| Compound | System | Functional | Remark | Surface-normal component of the infrared intensity per cell [km/mol] |
|---|---|---|---|---|
| α-cristobalite SiO2(101) with 4.9 single silanols per nm² | band of the bend of OH bonded to Si (mixed with the rock of CH3 bonded to C; the higher in wavenumber of 2 such; one mode per cell) at the reacting site after the step O-HfCl3* + tBuOH → O-HfCl2(OtBu)* + HCl (earlier: HfCl4 binds at O-H and loses Cl as HCl), 1.6 nm² cell | PBEsol | not checked against measurements; the product may have lower forms | 26 |